Simulation summary

Task: estimate the vdW-DF-C09 result for AlCoBi2O6 in No. 146.
Answer: computed smallest direct gap 0.736 eV

Task: estimate the DFT (PBE) result for Pt2CoFe in No. 225 (remark: not the ground state).
Answer: volume 14.0 Å³/atom

Q: What does PET-OMat-S (machine-learned potential) give for zinc-blende SiGe in F-43m?
A: The energy relative to the P3m1 structure is 1.10 meV/atom.

Task: estimate the PET-OMAD-S (machine-learned potential) result for Al2In3P2Sb3 in No. 44.
Answer: bulk modulus 54 GPa

Task: estimate the DFT (PBE) result for sodium aurate in No. 12 (remark: doubtful).
Answer: hole mass (harmonic mean over directions) 2.484 m_e

Q: What does SCAN give for BaAl2ZrO6 in P4/mmm?
A: The volume is 10.4 Å³/atom.

Task: estimate the PBE+D3(BJ) result for InGaAl2Se6 in R3 (remark: doubtful: it includes the strain energy of another functional's geometry).
Answer: formation energy -0.62 eV/atom

Task: estimate the DFT (PBEsol) result for Ru4NbTaTi2 in No. 123 (+1.6% (001) biaxial strain).
Answer: lattice constant a 3.110 Å, lattice constant c 12.36 Å, density 10.75 g/cm³, mean distance to the nearest neighbour 2.667 Å, shortest distance from Ti to its first shell of neighbours 2.637 Å and longest distance from Ti to its first shell of neighbours 2.673 Å

Q: What does DFT (PBE) give for AlInCu2S4 in No. 82 (+1% (001) biaxial strain)?
A: The computed smallest direct gap is 0.666 eV.

Q: What does DFT (PBE) give for lead zirconate titanate 50/50 in No. 123 (P = 6 GPa)?
A: The change in volume is -3.400 %.

Task: estimate the rev-vdW-DF2 result for Mo3WSe4Te4 in No. 6 (+2.25% equibiaxial strain in (001), other strain components zero).
Answer: mean distance to the nearest neighbour 2.621 Å, shortest distance from W to its first shell of neighbours 2.562 Å and longest distance from W to its first shell of neighbours 2.743 Å

Task: estimate the MACE-MPA-0 (machine-learned potential) result for Mn2AlGa2 in Cmmm (remark: without LO-TO splitting).
Answer: highest zone-center phonon 289 cm-1

Q: What does DFT (PBE) give for hcp Cu in P63/mmc (+2% biaxial strain in the (0001) plane)?
A: The lowest optical phonon at the zone centre (negative if imaginary) is 111.1 cm⁻¹.

Q: What does r2SCAN meta-GGA give for GaMg2K in No. 216?
A: The density of states within about 0.2 eV of the Fermi level is 0.509 states/eV per atom and the mean Fermi velocity is 6.386 10⁵ m/s.

Task: estimate the PBE+U result for Fe2SiO5 in No. 36.
Answer: formation energy -2.14 eV/atom

Q: What does DFT (PBEsol) give for In3Al3P4As2 in Cm (+0.8% biaxial strain in the (010) plane)?
A: The lattice constant a is 15.15 Å, the lattice constant b is 4.033 Å, the lattice constant c is 9.737 Å, the density is 4.056 g/cm³, the mean distance to the nearest neighbour is 2.436 Å and the shortest distance from P to its first shell of neighbours is 2.370 Å.

Q: What does DFT (PBE) give for MnHgSSe in P3m1 (at 1 GPa)?
A: The largest spin moment on one atom is 4.790 μB.

Q: What does PW91 give for CrTiN2 in P4/mmm (+3.6% uniaxial strain along [001])?
A: The magnetic moment is 0.61 μB/atom.

Task: estimate the DFT (PBEsol) result for VCaCl5 in No. 15 (remark: doubtful).
Answer: density of states within about 0.4 eV of the Fermi level 0.435 states/eV per atom and spin polarisation near the Fermi level 100 %

Q: What does MACE-MPA-0 (machine-learned potential) give for Cu3Br2I in No. 139 (remark: without LO-TO splitting)?
A: The highest zone-center phonon is 132 cm-1.

Q: What does r2SCAN meta-GGA give for Al2In3Sc2N7 in No. 160 (uniaxially strained by +1.5% along [0001], zero transverse strain)?
A: The mean distance to the nearest neighbour is 2.207 Å, the shortest distance from Al to its first shell of neighbours is 2.134 Å and the longest distance from Al to its first shell of neighbours is 2.149 Å.

Task: estimate the LDA (VWN) result for Zn5HgS6 in No. 156.
Answer: electron effective mass 0.12 m_e

Task: estimate the DFT (PBE) result for In2Sc3N5 in No. 166 (P = 4 GPa).
Answer: electron effective mass 0.61 m_e

Q: What does DFT (PBEsol) give for L10 GaTi?
A: The density of states within about 0.2 eV of the Fermi level is 0.703 states/eV per atom and the mean Fermi velocity is 4.222 10⁵ m/s.